C at the O position (5-fold site) in güggenite (MgCu2O3) (16.7% C doping) was studied in r2SCAN+D4, where its average DOS within approximately ±0.4 eV of the Fermi level equals 0.326 states/eV per atom. Within AM05, Mg at the Pd position in beta-PdCu (25% Mg doping) is found to have an average DOS within approximately ±0.4 eV of the Fermi level of 0.340 states/eV per atom. Zn substituting for Al in LaRhAl4Si2 (P4/mmm) (1 in 16) was studied in DFT (PBEsol), where its average DOS within approximately ±0.4 eV of the Fermi level equals 0.322 states/eV per atom. Within r2SCAN meta-GGA, Nb at the Cu position in θ-Al2Cu (6.25% Nb doping) is found to have an average DOS within approximately ±0.4 eV of the Fermi level of 0.347 states/eV per atom. CaRhNiSi2 (I-4m2, tetragonal) was studied in TASK, where its average DOS within approximately ±0.4 eV of the Fermi level equals 0.481 states/eV per atom. Within r2SCAN meta-GGA, a neutral Nb-on-Ti antisite (site 4 of 5) in Ti5NbC2N4 (P3m1) (48-atom cell) (remark: doubtful: the cells may differ in a second way, such as a distortion that only some of them made, so their differences needn't come from the stated change) is found to have an average DOS within approximately ±0.4 eV of the Fermi level of 0.319 states/eV per atom. Within HSEsol, a neutral vacancy on the Ir sublattice in MgIr2O6 (P4_2/mnm, tetragonal) (36-atom host supercell) is found to have an average DOS within approximately ±0.4 eV of the Fermi level of 0.223 states/eV per atom. A neutral vacancy on the O sublattice (site 1 of 2) in Zr8NO3 (C2/m, monoclinic) (36-atom host supercell) was studied in HSE06 hybrid DFT, where its average DOS within approximately ±0.4 eV of the Fermi level equals 0.335 states/eV per atom. Al at the Ge position in ordered Mg2IrGe0.5Si0.5 (P-6m2, hexagonal) (1 out of 4) was studied in r2SCAN+SOC, where its average DOS within approximately ±0.4 eV of the Fermi level equals 0.301 states/eV per atom. Within GFN1-xTB (tight binding), N substituting for C (site 1 of 4) in Si7C4Ge3 (P1) (1 in 8) is found to have an average DOS within approximately ±0.4 eV of the Fermi level of 0.158 states/eV per atom. Within DFT-LDA, a neutral vacancy on the Ti sublattice (next to 8 Ti and 4 Zn) in Ti4Zn (I4/mmm, tetragonal) (25-atom host supercell) is found to have an average DOS within approximately ±0.4 eV of the Fermi level of 1.246 states/eV per atom. Within DFT (PBEsol), Ta at the Nb position in Sc3NbO (R-3m, rhombohedral) (1 out of 7) is found to have an average DOS within approximately ±0.4 eV of the Fermi level of 1.060 states/eV per atom. Within DFT (PBEsol), a neutral vacancy on the O sublattice (next to 1 Sc and 1 Ti) in Ba3ScTi2O9 (P-3m1, trigonal) (30-atom host supercell) is found to have an average DOS within approximately ±0.4 eV of the Fermi level of 0.000 states/eV per atom and a highest spin moment of any atom of 0.000 Bohr magnetons. A neutral vacancy on the Hf sublattice (site 2 of 4) in Hf4TaSe5Te5 (P3m1, trigonal) (45-atom host supercell) was studied in rVV10 (remark: doubtful: the cell's symmetry or starting geometry may have kept it from a lower structure), where its average DOS within approximately ±0.4 eV of the Fermi level equals 0.326 states/eV per atom. Within r2SCAN+SOC, a neutral Y-on-In antisite in YNi4In (F-43m) (24-atom cell) is found to have an average DOS within approximately ±0.4 eV of the Fermi level of 0.737 states/eV per atom. In3Ga3P2Sb4 (Cm) was studied in HSEsol, where its average DOS within approximately ±0.4 eV of the Fermi level equals 0.052 states/eV per atom. W4CoCuAl10 (P4/mmm) was studied in DFT-LDA, where its average DOS within approximately ±0.4 eV of the Fermi level equals 0.388 states/eV per atom, its spin polarization P close to the Fermi level equals -32.54 % and its highest spin moment of any atom equals 1.146 Bohr magnetons. Sc at the Ti position (site 4 of 5) in Nb3Ti5C8 (R3m, rhombohedral) (6.67% Sc doping) was studied in HSE06 hybrid DFT, where its average DOS within approximately ±0.4 eV of the Fermi level equals 0.197 states/eV per atom. Pd8InSn2 (Immm) was studied in DFT (PBEsol), where its average DOS within approximately ±0.4 eV of the Fermi level equals 0.343 states/eV per atom. Within BEEF-vdW, Ti4NiPt (P4/mmm, tetragonal) is found to have an average DOS within approximately ±0.4 eV of the Fermi level of 0.871 states/eV per atom. Within N12, the neutral La self-interstitial in La3Pt2Zn4 (C2/m, monoclinic) (27-atom host supercell) is found to have an average DOS within approximately ±0.4 eV of the Fermi level of 0.791 states/eV per atom. Within r2SCAN+SOC, Sc5Pt4Ga (P4/mmm, tetragonal) is found to have an average DOS within approximately ±0.4 eV of the Fermi level of 0.549 states/eV per atom. Pd2Ni12Ge7 (P-6, hexagonal) was studied in optB88-vdW, where its average DOS within approximately ±0.4 eV of the Fermi level equals 0.429 states/eV per atom. Within DFT (PBEsol), a neutral vacancy on the Au sublattice (next to 4 Au and 4 Sn) in Ca3Au9Sn2 (C2/m, monoclinic) (28-atom host supercell) is found to have an average DOS within approximately ±0.4 eV of the Fermi level of 0.381 states/eV per atom. Within HSEsol, K substituting for Sr in layered perovskite Sr2RuO4 (I4/mmm) (1 in 10) is found to have an average DOS within approximately ±0.4 eV of the Fermi level of 0.341 states/eV per atom. Within DFT (PBEsol), Zr2NiAl8 (P4/mmm, tetragonal) is found to have an average DOS within approximately ±0.4 eV of the Fermi level of 0.382 states/eV per atom. Within LDA (VWN), Re at the Ti position in rock-salt titanium monocarbide (12.5% Re doping) is found to have an average DOS within approximately ±0.4 eV of the Fermi level of 0.347 states/eV per atom. Ag2In9Pb (C2/m, monoclinic) (distant pair) was studied in r2SCAN meta-GGA, where its average DOS within approximately ±0.4 eV of the Fermi level equals 0.400 states/eV per atom. Within r2SCAN meta-GGA, WV2IrO8 (Imm2, orthorhombic) is found to have an average DOS within approximately ±0.4 eV of the Fermi level of 0.227 states/eV per atom, a spin polarization P close to the Fermi level of 82.42 % and a highest spin moment of any atom of 1.431 Bohr magnetons. SrMg6Ge2 (P4/mmm) was studied in rev-vdW-DF2 (remark: doubtful: the cell isn't fully relaxed), where its average DOS within approximately ±0.4 eV of the Fermi level equals 0.327 states/eV per atom. Within BLYP, Pt5AlSi (P4/mmm, tetragonal) is found to have an average DOS within approximately ±0.4 eV of the Fermi level of 0.443 states/eV per atom. Cd at the Ga position (next to 8 Ta) in Ta6Ga5 (P6_3/mmc, hexagonal) (1 out of 20) was studied in DFT (PBEsol), where its average DOS within approximately ±0.4 eV of the Fermi level equals 0.468 states/eV per atom.